Simulation summary

1. ordered Mg0.5Zn0.5Al2O4 (space group Amm2): DFT-r2SCAN volume 9 Å^3/atom
2. Au2Hf2In (space group P4_2/mnm): DFT-PBEsol volume 19 Å^3/atom